First-principles data

| Compound | Space group | System | Functional | Remark | Highest-frequency Γ mode without LO–TO splitting [1/cm] |
|---|---|---|---|---|---|
| Ge2SiC | P-6m2 | at 1 GPa | r2SCAN+D3(BJ) | without LO-TO splitting | 511 |
| LiGaCl4 (lithium tetrachlorogallate) | - | nanosheet | PBE+D3(BJ) | without LO-TO splitting | 384 |
| ordered HgS0.5Te0.5 | P3m1 | with the lattice vectors of Cd2STe | DFT (LDA) | without LO-TO splitting | 254 |
| BiSbSeTe2 | - | nanosheet, in-plane εxx = εyy = +2% | PET-MAD-S 1.6 (machine-learned potential) | without LO-TO splitting | 183 |